Calculated properties

Task: estimate the HSE06 result for a neutral interstitial lithium atom (Liᵢ) in rhombohedral Y₆VO₁₂ (space group No. 148) (38-atom host supercell).
Answer: density of states within about 0.4 eV of the Fermi level 0.206 states/eV per atom, spin polarisation near the Fermi level -48.65 %, net spin moment of the cell 1 μB and largest spin moment on one atom 0.144 μB

Q: What does r2SCAN give for a manganese substitutional on cobalt (Mn_Co) (site 3 of 3) in orthorhombic Co₅CuAl₆ (space group No. 65) (x_Mn = 20%)?
A: The density of states within about 0.4 eV of the Fermi level is 0.493 states/eV per atom, the spin polarisation near the Fermi level is -4.42 %, the net spin moment of the cell is 4.65 μB and the largest spin moment on one atom is 2.817 μB.

Q: What does HISS give for A15 Ti₃Pt?
A: The density of states within about 0.4 eV of the Fermi level is 0.819 states/eV per atom.

Q: What does rVV10 give for Bi substituting for Mo (site 1 of 2) in TaMo3Se6Te2 (space group P-6m2) (1 in 12) (remark: doubtful: the cells may differ in a second way, such as a distortion that only some of them made, so their differences needn't come from the stated change)?
A: The density of states within about 0.4 eV of the Fermi level is 0.404 states/eV per atom.

Task: estimate the MVS result for an arsenic substitutional on silicon (As_Si) in orthorhombic HfMnSi (space group No. 62) (x_As = 25%).
Answer: density of states within about 0.4 eV of the Fermi level 0.483 states/eV per atom, spin polarisation near the Fermi level -48.61 %, net spin moment of the cell 10.84 μB and largest spin moment on one atom 2.990 μB

Q: What does PBEsol give for a titanium substitutional on zirconium (Ti_Zr) in tetragonal ZrS (space group No. 129) (1 out of 16)?
A: The density of states within about 0.4 eV of the Fermi level is 0.607 states/eV per atom.

Task: estimate the PBEsol result for a neutral Ca vacancy in 6R-CaSi2 (space group R-3m) (24-atom cell) (remark: doubtful).
Answer: density of states within about 0.4 eV of the Fermi level 0.204 states/eV per atom

Task: estimate the HSE03 result for hexagonal ScRh₆As₄ (space group No. 187).
Answer: density of states within about 0.4 eV of the Fermi level 0.435 states/eV per atom

Task: estimate the r2SCAN+SOC result for a tantalum substitutional on scandium (Ta_Sc) in cubic ScPdNiGa (space group No. 216) (1 out of 8).
Answer: density of states within about 0.4 eV of the Fermi level 0.566 states/eV per atom

Task: estimate the LDA result for a tin substitutional on cobalt (Sn_Co) in cubic TaCo₂Al (space group No. 225) (1 out of 16).
Answer: density of states within about 0.4 eV of the Fermi level 0.808 states/eV per atom, spin polarisation near the Fermi level -13.81 %, net spin moment of the cell 10.3 μB and largest spin moment on one atom 0.716 μB

Task: estimate the HSE03 result for Ca substituting for Sr (site 1 of 2) in Sr8AsP5 (space group I-4) (6.25% Ca).
Answer: density of states within about 0.4 eV of the Fermi level 0.773 states/eV per atom

Task: estimate the PBEsol result for V2CoPd (space group P4/mmm).
Answer: density of states within about 0.4 eV of the Fermi level 1.070 states/eV per atom

Q: What does mBEEF give for monoclinic InGa₅N₄As₂ (space group No. 8)?
A: The density of states within about 0.4 eV of the Fermi level is 0.045 states/eV per atom.

Task: estimate the GAM result for an arsenic substitutional on copper (As_Cu) in tetragonal CuO (space group No. 131) (1 out of 16).
Answer: density of states within about 0.4 eV of the Fermi level 0.636 states/eV per atom

Q: What does r2SCAN-L give for VS (space group P-6m2)?
A: The density of states within about 0.4 eV of the Fermi level is 0.738 states/eV per atom.

Task: estimate the SG4 result for neutral antisite titanium on the aluminum sublattice (Ti_Al) in tetragonal Ti₅Ru₄Al (space group No. 123) (40-atom host supercell).
Answer: density of states within about 0.4 eV of the Fermi level 0.475 states/eV per atom

Task: estimate the r2SCAN+rVV10 result for a neutral carbon monovacancy (V_C) (next to 3 Nb and 1 Si) in orthorhombic NbSiC₂ (space group No. 31) (32-atom host supercell).
Answer: density of states within about 0.4 eV of the Fermi level 0.388 states/eV per atom

Task: estimate the LDA result for neutral antisite palladium on the bismuth sublattice (Pd_Bi) in monoclinic Pd₅Ag₂Bi (space group No. 12) (32-atom host supercell).
Answer: density of states within about 0.4 eV of the Fermi level 0.743 states/eV per atom

Task: estimate the LDA result for tetragonal ScMnAsO (space group No. 129).
Answer: density of states within about 0.4 eV of the Fermi level 0.489 states/eV per atom, spin polarisation near the Fermi level -11.14 % and largest spin moment on one atom 1.740 μB

Task: estimate the PBEsol result for a neutral Ta-on-W antisite in Ta5W (space group Cmmm) (24-atom cell).
Answer: density of states within about 0.4 eV of the Fermi level 1.160 states/eV per atom

Q: What does r2SCAN give for a germanium substitutional on carbon (Ge_C) (next to 2 Ta and 4 Ti) in cubic TaTi₃C₄ (space group No. 221) (1 out of 16)?
A: The density of states within about 0.4 eV of the Fermi level is 0.259 states/eV per atom.

Task: estimate the HSE06 result for Zr5Si3 (space group Fmmm).
Answer: density of states within about 0.4 eV of the Fermi level 0.700 states/eV per atom

Task: estimate the PBEsol result for a silicon substitutional on oxygen (Si_O) (site 1 of 2) in Rh2O3(II)-type Fe₂O₃ (1 out of 24).
Answer: density of states within about 0.4 eV of the Fermi level 0.691 states/eV per atom, spin polarisation near the Fermi level -55.28 %, net spin moment of the cell 42.08 μB and largest spin moment on one atom 3.446 μB

Q: What does HSE06 give for a zinc substitutional on magnesium (Zn_Mg) in tetragonal MgY₄Ga₃ (space group No. 123) (1 out of 4)?
A: The density of states within about 0.4 eV of the Fermi level is 0.414 states/eV per atom.